When the (100) surface plane of CuScB (Cmcm) (5.1 Å thin film) is calculated with r²SCAN+D3(BJ)-ATM, the work function Φ is 4.11 eV.

We ran HSEsol+SOC on the (110) surface plane of RuTa₅ (P4/mmm) (9.1 Å thin film) and found that its work function Φ is 4.81 eV.

When the (110) surface plane of GaV₂Ti₂S₈ (Imm2) (4.8 Å thin film) is calculated with GGA-PBEsol, the work function Φ is 5.01 eV.

We ran GGA-PBEsol on the (100) surface plane of BiSc₆Se₃ (P2₁/m) (10.0 Å thin film) and found that its work function Φ is 2.99 eV.